Calculated properties

reaction HCl* → Cl* + H* on Ru/Si-terminated CsCl-type RuSi(110) precovered with 8.2 Cl per nm², lateral cell area: 0.97 nm² / harmonic transition-state theory on rev-vdW-DF2 (remark: this method missed its lab check on clean surfaces' barriers; the surface itself rearranges; the layer has a lower arrangement that the search missed; the layer rearranges into a higher form than its reference, and a lower one may exist; the search may have missed a lower arrangement of the layer) / log10 of the forward rate constant in s⁻¹ (200 °C) 6.0 / log10 of the forward rate constant in s⁻¹ (300 °C) 6.9 / log10 of the forward rate constant in s⁻¹ (400 °C) 7.6
reaction NiCp(NO)* → Ni(cyclo[CCHCHCHCH])(NO)* + H* on Ni-terminated δ-Ni2Si(100) (axes b < a < c) precovered with 5.7 CH3 per nm², lateral cell area: 1.05 nm² / harmonic transition-state theory on rev-vdW-DF2 (remark: this method missed its lab check on clean surfaces' barriers; the layer rearranges into a higher form than its reference, and a lower one may exist; may be too fast, as any rise to the separated fragments isn't counted) / log10 of the forward rate constant in s⁻¹ (200 °C) 0.3 / log10 of the forward rate constant in s⁻¹ (300 °C) 2.7 / log10 of the forward rate constant in s⁻¹ (400 °C) 4.4 / log10 of the reaction probability per collision from the gas (300 °C, if the layer doesn't block it) -2.6
dissociation of Co(CO)₄* into Co(CO)₃* and CO* on the Al/Co-terminated CoAl(110) surface precovered with 17.6 Co atoms per nm², lateral cell area: 0.91 nm² / harmonic transition-state theory on rev-vdW-DF2 (remark: this method missed its lab check on clean surfaces' barriers; an adsorbed state may be short-lived; it may split as it lands; may be too fast, as any rise to the separated fragments isn't counted) / log10 of the forward rate constant in s⁻¹ (200 °C) 9.5 / log10 of the forward rate constant in s⁻¹ (300 °C) 10.1 / log10 of the forward rate constant in s⁻¹ (400 °C) 10.6
reaction HfCpNCl* + H* → HfCpN* + HCl* on Hf/N-terminated HfN(100) / harmonic transition-state theory on RPBE//rev-vdW-DF2 (remark: only an estimate, as no saddle converged; a reactant or product has no intact minimum) / log10 of the forward rate constant in s⁻¹ (200 °C, per site at unit coverages) -25.5 / log10 of the forward rate constant in s⁻¹ (300 °C, per site at unit coverages) -18.8 / log10 of the forward rate constant in s⁻¹ (400 °C, per site at unit coverages) -14.1
W(CH₃)₆* dissociation to W(CH₂)(CH₃)₅* + H* over H-precovered (7.2 nm⁻²), Si-terminated tetragonal WSi₂(112), lateral cell area: 1.24 nm² / harmonic transition-state theory on rev-vdW-DF2 (remark: this method missed its lab check on clean surfaces' barriers; only an estimate, as no saddle converged; may be too fast, as any rise to the separated fragments isn't counted) / log10 of the forward rate constant in s⁻¹ (200 °C) 4.6 / log10 of the forward rate constant in s⁻¹ (300 °C) 5.9 / log10 of the forward rate constant in s⁻¹ (400 °C) 6.7
the reaction CH2CHCH2* → CH2CCH2* + H* on Si-terminated NiSi2(111) precovered with 5.2 CH3 per nm², 1.15 nm² cell / harmonic transition-state theory on RPBE//rev-vdW-DF2 / log10 of the forward rate constant in s⁻¹ (200 °C) -2.9 / log10 of the forward rate constant in s⁻¹ (300 °C) -0.3 / log10 of the forward rate constant in s⁻¹ (400 °C) 1.5 / log10 of the backward rate constant in s⁻¹ (300 °C, per site at unit coverages) 4.5
surface reaction cyclo[CH₂CH₂CH₂CH₂CH₂](ads) → cyclo[CH₂CH₂CH₂CH₂CH](ads) + H(ads) on Rh(100) / harmonic transition-state theory on r²SCAN+rVV10//rev-vdW-DF2 (remark: the same calculation in rev-vdW-DF2 missed its lab check on barriers) / log10 of the forward rate constant in s⁻¹ (200 °C) 9.4 / log10 of the forward rate constant in s⁻¹ (300 °C) 10.0 / log10 of the forward rate constant in s⁻¹ (400 °C) 10.4 / log10 of the backward rate constant in s⁻¹ (300 °C, per site at unit coverages) 6.8 / log10 of the reaction probability per collision from the gas (300 °C) 0.0
Al(CH₃CH(CH₂)CH₃)Br₂* -> AlBr₂* + CH₃CH(CH₂)CH₃* on D023-ZrAl₃(110), Al terminated / harmonic transition-state theory on optB88-vdW//rev-vdW-DF2 (remark: the same calculation in rev-vdW-DF2 missed its lab check on barriers) / log10 of the forward rate constant in s⁻¹ (200 °C) 7.7 / log10 of the forward rate constant in s⁻¹ (300 °C) 8.5 / log10 of the forward rate constant in s⁻¹ (400 °C) 9.0 / log10 of the backward rate constant in s⁻¹ (300 °C, per site at unit coverages) 10.2 / log10 of the reaction probability per collision from the gas (300 °C) 0.0
reaction AlH3(N(CH3)3)* → AlH3* + N(CH3)3* on Al/Sc-terminated Al3Sc(111) precovered with 6.9 Cl per nm², lateral cell area: 1.16 nm² / harmonic transition-state theory on RPBE//rev-vdW-DF2 (remark: an adsorbed state may be short-lived; it may split as it lands; only an estimate, as no saddle converged; may be too fast, as any rise to the separated fragments isn't counted) / log10 of the forward rate constant in s⁻¹ (200 °C) 10.7 / log10 of the forward rate constant in s⁻¹ (300 °C) 11.2 / log10 of the forward rate constant in s⁻¹ (400 °C) 11.6
CHCHCHCHCHO(ads) → CHCHCHCHCO(ads) + H(ads) on the Pt(111) surface / harmonic transition-state theory on rev-vdW-DF2 (remark: this method missed its lab check on barriers) / log10 of the forward rate constant in s⁻¹ (200 °C) 9.1 / log10 of the forward rate constant in s⁻¹ (300 °C) 9.7 / log10 of the forward rate constant in s⁻¹ (400 °C) 10.2 / log10 of the backward rate constant in s⁻¹ (300 °C, per site at unit coverages) 4.3
the reaction AlCpI2* → AlI2* + (Cp)* on Al/Rh-terminated RhAl(110) / harmonic transition-state theory on RPBE//rev-vdW-DF2 (remark: an adsorbate's ring lies on the surface, and has nearly left its metal; the barrier may be far too high, as the path may not begin at the reactant's lowest pose; only an estimate, as no saddle converged) / log10 of the forward rate constant in s⁻¹ (200 °C) 9.6 / log10 of the forward rate constant in s⁻¹ (300 °C) 10.1 / log10 of the forward rate constant in s⁻¹ (400 °C) 10.5
the reaction CH2C(O)CCHC* → CHC(O)CCHC* + H* on Ir(100) / harmonic transition-state theory on rev-vdW-DF2 (remark: this method missed its lab check on barriers) / log10 of the forward rate constant in s⁻¹ (200 °C) 10.9 / log10 of the forward rate constant in s⁻¹ (300 °C) 11.4 / log10 of the forward rate constant in s⁻¹ (400 °C) 11.8 / log10 of the backward rate constant in s⁻¹ (300 °C, per site at unit coverages) 6.4
RuO(C₆H₆)* dissociation into RuO* and C₆H₆* on Ru(0001) / harmonic transition-state theory on RPBE//rev-vdW-DF2 (remark: an adsorbate's ring lies on the surface, and has nearly left its metal) / log10 of the forward rate constant in s⁻¹ (200 °C) 9.6 / log10 of the forward rate constant in s⁻¹ (300 °C) 10.2 / log10 of the forward rate constant in s⁻¹ (400 °C) 10.6
NiSi(010) surface step SiClI(ad) → SiI(ad) + Cl(ad) (Ni/Si-terminated, cell edges b < a < c) / harmonic transition-state theory on optB88-vdW//rev-vdW-DF2 (remark: the same calculation in rev-vdW-DF2 missed its lab check on barriers) / log10 of the forward rate constant in s⁻¹ (200 °C) 6.1 / log10 of the forward rate constant in s⁻¹ (300 °C) 7.2 / log10 of the forward rate constant in s⁻¹ (400 °C) 8.0 / log10 of the backward rate constant in s⁻¹ (300 °C, per site at unit coverages) 5.8
surface reaction MoF₅_ads → MoF₄_ads + F_ads on tetragonal MoSi₂(110) terminated by both Mo and Si atoms / harmonic transition-state theory on rev-vdW-DF2 (remark: this method missed its lab check on barriers; it probably has a faster way to split) / log10 of the forward rate constant in s⁻¹ (200 °C) 8.6 / log10 of the forward rate constant in s⁻¹ (300 °C) 9.4 / log10 of the forward rate constant in s⁻¹ (400 °C) 10.0 / log10 of the backward rate constant in s⁻¹ (300 °C, per site at unit coverages) 3.3 / log10 of the reaction probability per collision from the gas (300 °C) 0.0
elementary step H₂O* → H* + OH* on an Si-terminated MnP-type RhSi(011) slab (lattice setting b < a < c) carrying 12.6 preadsorbed Si per nm², lateral cell area: 1.58 nm² / harmonic transition-state theory on RPBE//rev-vdW-DF2 (remark: the surface itself rearranges; the layer rearranges into a higher form than its reference, and a lower one may exist; the search may have missed a lower arrangement of the layer) / log10 of the forward rate constant in s⁻¹ (200 °C) 11.9 / log10 of the forward rate constant in s⁻¹ (300 °C) 12.1 / log10 of the forward rate constant in s⁻¹ (400 °C) 12.2 / log10 of the backward rate constant in s⁻¹ (300 °C, per site at unit coverages) 2.1 / log10 of the reaction probability per collision from the gas (300 °C) -4.6
the reaction MoO2I2* → MoO2I* + I* on Mo(110) precovered with 10.7 CO per nm², 1.12 nm² cell / harmonic transition-state theory on RPBE//rev-vdW-DF2 (remark: the layer rearranges into a higher form than its reference, and a lower one may exist; the barrier may be too high, as the path starts above the reactants' lowest state; the saddle has no imaginary mode on a rigid slab; may be too fast, as any rise to the separated fragments isn't counted; the reactant is unbound in this method, so this means little) / log10 of the forward rate constant in s⁻¹ (200 °C) -1.0 / log10 of the forward rate constant in s⁻¹ (300 °C) 1.3 / log10 of the forward rate constant in s⁻¹ (400 °C) 3.0
reaction Co(acac)3* → Co(CH3C(O)CHC(CH2)O)(acac)2* + H* on Si-terminated CoSi2(111) precovered with 6.1 Co per nm², 1.49 nm² cell, acac: acetylacetonate / harmonic transition-state theory on optB88-vdW//rev-vdW-DF2 (remark: the same calculation in rev-vdW-DF2 missed its lab check on clean surfaces' barriers; the barrier may be too high, as the path starts above the reactants' lowest state; may be too fast, as any rise to the separated fragments isn't counted) / log10 of the forward rate constant in s⁻¹ (200 °C) 6.2 / log10 of the forward rate constant in s⁻¹ (300 °C) 7.3 / log10 of the forward rate constant in s⁻¹ (400 °C) 8.1 / log10 of the reaction probability per collision from the gas (300 °C) 0.0
step in which adsorbed AlH(CH₃)₂ and adsorbed NiCl₂ react to give adsorbed AlH(CH₃)₂Cl and adsorbed NiCl on Al-terminated NiAl(100) / harmonic transition-state theory on RPBE//rev-vdW-DF2 / log10 of the forward rate constant in s⁻¹ (200 °C, per site at unit coverages) 7.6 / log10 of the forward rate constant in s⁻¹ (300 °C, per site at unit coverages) 8.5 / log10 of the forward rate constant in s⁻¹ (400 °C, per site at unit coverages) 9.0
splitting of CCHCHCC* into CHCHC* + C2* on the mixed silicon/titanium-terminated Ti₅Si₃(0001) surface / harmonic transition-state theory on r²SCAN+rVV10//rev-vdW-DF2 (remark: the same calculation in rev-vdW-DF2 missed its lab check on barriers; run without spin, with rev-vdW-DF2's change with spin added; the program warned about an electronic state) / log10 of the forward rate constant in s⁻¹ (200 °C) 2.0 / log10 of the forward rate constant in s⁻¹ (300 °C) 3.9 / log10 of the forward rate constant in s⁻¹ (400 °C) 5.3
SiH₃Cl* → SiH₃* + Cl* step on IrSi(011) with Si termination, axes b < a < c, and 19.1 Ir per nm² preadsorbed, lateral cell area: 1.57 nm² / harmonic transition-state theory on optB88-vdW//rev-vdW-DF2 (remark: the same calculation in rev-vdW-DF2 missed its lab check on clean surfaces' barriers; it may split as it lands; the path may rise further; only an estimate, as no saddle converged; may be too fast, as any rise to the separated fragments isn't counted; a reactant or product has no intact minimum; further bonds break past the saddle) / log10 of the forward rate constant in s⁻¹ (200 °C) 9.8 / log10 of the forward rate constant in s⁻¹ (300 °C) 10.1 / log10 of the forward rate constant in s⁻¹ (400 °C) 10.3
SiH₃CH₃* dissociation to SiH₂CH₃* + H* on the (101̄2) face of Si-terminated NbSi₂ carrying 7.8 CH₃ per nm², lateral cell area: 1.53 nm² / harmonic transition-state theory on rev-vdW-DF2 (remark: this method missed its lab check on clean surfaces' barriers; the surface itself rearranges; the barrier may be far too high, as the path may not begin at the reactant's lowest pose; the layer rearranges into a higher form than its reference, and a lower one may exist; may include a further rebuilding of the surface) / log10 of the forward rate constant in s⁻¹ (200 °C) 7.3 / log10 of the forward rate constant in s⁻¹ (300 °C) 7.8 / log10 of the forward rate constant in s⁻¹ (400 °C) 8.1
reaction AlH(CH₃)₂I* → AlH(CH₃)I* + CH₃* on Al/Cu-terminated η2-CuAl(001) (axes b < c < a) / harmonic transition-state theory on r²SCAN+rVV10//rev-vdW-DF2 (remark: the same calculation in rev-vdW-DF2 missed its lab check on barriers; the saddle is mainly another motion than the bond's breaking) / log10 of the forward rate constant in s⁻¹ (200 °C) 3.6 / log10 of the forward rate constant in s⁻¹ (300 °C) 5.0 / log10 of the forward rate constant in s⁻¹ (400 °C) 6.0 / log10 of the backward rate constant in s⁻¹ (300 °C, per site at unit coverages) 1.4
the reaction H2O* + I* → HI* + OH* on Si-terminated HfSi(210) (axes b < c < a) / harmonic transition-state theory on RPBE//rev-vdW-DF2 (remark: a lower minimum lies just before the saddle) / log10 of the forward rate constant in s⁻¹ (200 °C, per site at unit coverages) 2.7 / log10 of the forward rate constant in s⁻¹ (300 °C, per site at unit coverages) 4.4 / log10 of the forward rate constant in s⁻¹ (400 °C, per site at unit coverages) 5.7